| crystal | space group | theory | calculated QP gap E_g (G₀W₀, no e–h interaction) [eV] |
|---|---|---|---|
| NbLa2SiN5 | No. 9 | G0W0@r2SCAN, before the exciton | 1.52 |
| YBH4Br2 | No. 44 | G0W0@r2SCAN, before the exciton | 5.98 |